amorphous InGaZnO4 quenched at 270 K/ps, O atom (of a hydroxyl; neighbours Ga at 1.83 Å (which has 4 O); H at 0.969 Å; 0.97 Å from the defect) at interstitial H (charge -1; as a hydroxyl; nearest metals Ga at 2.3 Å, Ga at 2.8 Å, In at 3.3 Å, In at 3.3 Å and In at 3.6 Å)
functional: r²SCAN
remark: such values missed their lab check; a learned potential made the glass; metals trap two of the electrons, and in HSE06 such forms are almost never as stable as charge +1
nuclear quadrupole coupling constant C_Q of ¹⁷O: -7.06 MHz
quadrupolar asymmetry parameter ηQ: 0.87